First-principles data

1. Al on Hf's site near the interface of amorphous HfO2 on amorphous Al2O3, 1.1 Å into the amorphous HfO2 from interface 2, at a site bonded to 6 O: TASK (remark: one site in one model; one charge is only metastable; the glass itself may hold the carrier; includes a wider rearrangement of the stack; involves a charge at which the stack's own anions bond to each other; not converged with the cell's size; the same calculation in HSE06 missed its lab check) defect level (+1/0) above E_V of a-HfO2 -0.11 eV
2. N-decorated O vacancy near the interface of amorphous HfO2 on amorphous SiO2 (interface model 2), 0.3 Å into the amorphous HfO2 from interface 1: TASK (remark: one site in one model; a metastable level in HSE06; the passivant doesn't stay bonded at the defect; a nearby site is lower; a lower state of another sort isn't counted; includes a wider rearrangement of the stack; its depth differs with its charge; the same calculation in HSE06 missed its lab check) defect level (+4/+3) above E_V of a-HfO2 1.55 eV